* interstitial H near the interface of SiO2 on the polar faces of 4H-SiC, 0.6 Å into the amorphous SiO2 from interface 1, the Si face, (0001), of 4H-SiC against SiO2, bonded to 1 Si at charge +1, bonded to 1 Si at charge -1: HSE (remark: one site in one model; this method missed its lab check) isotropic C-13 HFC of the atom with the most spin, q = 0 85.3 MHz